Computed values

crystal & space group & case & method & remark & result & measured \\
\hline
Li3NbSe2Te2 & #35 & - & DFT-r2SCAN & doubtful & hole effective mass (harmonic mean over directions) 1.235 mₑ & - \\
BaCu4As2 & #65 & under biaxial strain of +2.4% in the (100) plane & DFT-HSE06 & - & D(E) averaged from about 0.2 eV below to about 0.2 eV above EF 0.258 states/eV per atom; average in-plane normal stress (+ tensile, − compressive) 3.073 GPa & - \\
ordered Ti0.5Zr0.5SnAs & #99 & - & DFT-PBEsol & - & compression modulus 103 GPa & - \\
Rb2TlKH4 & #65 & - & WC & - & calculated direct band gap 1.975 eV & - \\
Cd4Bi2O & #139 & - & DFT-HSE06 & - & average volume per atom 24 Å^3/atom & - \\
ordered NbW0.5Mo0.5C2 & #8 & - & HISS+SOC & - & D(E) averaged from about 0.2 eV below to about 0.2 eV above EF 0.294 states/eV per atom & - \\
AgAl4Si & #141 & - & DFT-HSE06 & doubtful: it includes the strain energy of another functional's geometry & heat of formation 0.1 eV/atom & - \\
NaAuC2 & #12 & - & DFT-r2SCAN & - & average volume per atom 18 Å^3/atom & - \\
NaLiBe2P2 & P-3m1 & - & HSE12s & - & calculated bandgap 2.2 eV & - \\
NdNi4In & #216 & - & AM05+U & - & D(E) averaged from about 0.2 eV below to about 0.2 eV above EF 0.627 states/eV per atom; spin polarization P close to the Fermi level 5.54 %; maximum spin magnetic moment on a single atom 2.897 μB & - \\
Ba3Hf2PbO9 & #164 & - & DFT (LDA) & doubtful: it includes the strain energy of another functional's geometry & heat of formation -3.2 eV/atom & - \\
Li6As2O6SeS & #146 & - & DFT-HSE06 & - & heat of formation -1.2 eV/atom & - \\
Rb4OBr2 & #139 & - & DD-RSH-CAM & - & calculated direct band gap 3.631 eV & - \\
MnCoPtNi & #47 & under biaxial strain of -1.5% in the (001) plane & r2SCAN+SOC & - & calculated bandgap 0.0 eV & - \\
NaIn3P2Se2 & #115 & - & PET-OMAD-S (machine-learned potential) & without LO-TO splitting & highest Γ-point phonon frequency 323 cm⁻¹ & - \\
Re3Ru5 & P-6m2 & - & DFT-HSE06 & - & calculated bandgap 0.0 eV & - \\
NaBeSb & #129 & - & DFT-r2SCAN & - & hole effective mass (harmonic mean over directions) 0.248 mₑ & - \\
Ti2GeO6 & #162 & - & DFT-HSE06 & - & calculated direct band gap 3.611 eV & - \\
HfZrPd3Ag & Imm2 & - & SevenNet-0 (machine-learned potential) & - & heat of formation -0.6 eV/atom & - \\
γ''-NbNi3 & - & +2% uniaxial deformation along [001] & DFT-r2SCAN & - & a-axis length 3.583 Å; cell parameter along the c axis 7.563 Å; density ρ 9.200 g/cm3; mean nearest-neighbor separation 2.534 Å; shortest bond length from Ni to its first coordination sphere 2.534 Å; longest Ni bond length in the first coordination shell 2.605 Å & unstrained NbNi3 (γ'' (body-centred tetragonal), I4/mmm): a = 3.624, c = 7.406 Å \\
Pt4CuAl3 & #123 & - & DFT-PBEsol & - & heat of formation -0.8 eV/atom & - \\
Ba2CaAu & Amm2 & - & MACE-MPA-0 (machine-learned potential) & doubtful: it relaxed to a cell whose proportions differ from the given one's by over 8% & average volume per atom 44 Å^3/atom & - \\
TiTa2W & #123 & - & DFT (LDA) & - & lowest ω_opt(Γ) (< 0 if imaginary) 91.42 cm⁻¹ & - \\
Ti4NiPd & Cmmm & on the lattice of Ti4PdAu & DFT-r2SCAN & - & lowest ω_opt(Γ) (< 0 if imaginary) -64.72 cm⁻¹ & - \\
Mg3Zn3S4Se2 & #99 & - & evGW0@r2SCAN & - & calculated bandgap 1.6 eV & - \\
Mg2SiO4 & P-3m1 & - & DFT-r2SCAN & - & average ε∞ 2.710; long-wavelength refractive index n∞ averaged over polarisation directions 1.646; double refraction (ne − no) 0.025 & Mg2SiO4 (forsterite): refractive index 1.67 (at 589 nm, single value for birefringent crystal); Mg2SiO4 (forsterite, Pnma): size of the birefringence 0.035 (at 589 nm) \\
CaMg2Cu2 & #139 & - & MS2 & - & D(E) averaged from about 0.2 eV below to about 0.2 eV above EF 0.459 states/eV per atom & - \\
Ca3Sr3As4P2 & P-62m & - & DFT-r2SCAN & - & heat of formation -1.3 eV/atom & - \\
Ti2LiSb3 & #115 & in the unit cell of Ti2ZnSb3 & DFT-r2SCAN & - & D(E) averaged from about 0.2 eV below to about 0.2 eV above EF 0.612 states/eV per atom; ħω_p (directional average) 2.320 eV; Drude plasma frequency for light polarized in the basal plane 2.613 eV; Drude ħω_p (c-axis component) 1.581 eV; bulk resistivity × MFP, directional mean 27.82 10⁻¹⁶ Ω m²; bulk resistivity × MFP, basal plane 23.66 10⁻¹⁶ Ω m² & - \\
Zr3W2 & #139 & - & DFT-PBEsol & without LO-TO splitting & highest Γ-point phonon frequency 211 cm⁻¹ & - \\
Au2CdI4 & #121 & in the unit cell of Ag2CdI4 & DFT-r2SCAN & - & calculated bandgap 1.2 eV & - \\
Sc2HfCu & #123 & +1% uniaxial deformation along [001] & DFT-HSE06 & - & D(E) averaged from about 0.2 eV below to about 0.2 eV above EF 0.906 states/eV per atom; average vF 3.043 10⁵ m/s; elastic strain energy 0.782 meV/atom; longitudinal stress in uniaxial tension (+) or compression (−) 1.041 GPa & - \\